Calculated properties

Q: What does DFT-r2SCAN give for the thallium bismuth magnesium oxide TlBiMg₂O₆ (No. 146)?
A: The effective mass of electrons is 0.32 m0.

Task: estimate the r²SCAN+rVV10 result for the chromium niobium sulfide CrNbS₅ (No. 11).
Answer: intraband plasma frequency 1.73 eV, √⟨v_F²⟩ 3.02 ×10⁵ m/s, product of electrical resistivity ρ and carrier mean free path λ 53.0 ×10⁻¹⁶ Ω m², smallest principal plasma frequency 0.62 eV, ωp,max 2.72 eV and resistivity × MFP along the best axis 23.2 ×10⁻¹⁶ Ω m²